Calculated properties

Q: What does PBEsol+SOC + Landauer transport give for the N-terminated rock-salt TaN(111) / Al-terminated θ-CuAl2(110) junction (bottom-to-top order, 7:3 surface-cell match, maximum strain 1.6%, 17° twist between close-packed rows of successive crystals) (remark: the same calculation in r2SCAN missed its lab check on sharp joins of pure metals; an idealized interface; a layer is distorted or partly rebuilt)?
A: The resistance–area product (RA) is 5.29 fΩ m².

Task: estimate the PBEsol + Landauer transport result for the (40-41) TB in WC-structured WC (remark: the same calculation in r2SCAN missed its lab check on pure metals' clean boundaries; a lower structure may exist).
Answer: resistance–area product (RA) 8.31 fΩ m², mean reflection coefficient for electrons 71.5 % and Landauer G/A 0.08609 ×10¹⁵ S/m²

Task: estimate the LAK + Landauer transport result for the (2 3 1) APB with antiphase vector 1/2[1 -1 1] in ScAl (CsCl prototype) (remark: the same calculation in r2SCAN missed its lab check on pure metals' clean boundaries).
Answer: resistance–area product (RA) 3.19 fΩ m², mean reflection coefficient for electrons 54.4 % and Landauer G/A 0.1704 ×10¹⁵ S/m²

Task: estimate the LAK + Landauer transport result for the Σ5 (670)/(9-20)[001] asymmetric tilt grain boundary in fcc Al (remark: the same calculation in r2SCAN missed its lab check).
Answer: resistance–area product (RA) 0.456 fΩ m², mean probability of electron backscattering into the (670) grain for incidence from that grain 36.8 %, mean probability of electron backscattering into the (9-20) grain for incidence from that grain 40.4 % and Landauer G/A 0.8472 ×10¹⁵ S/m²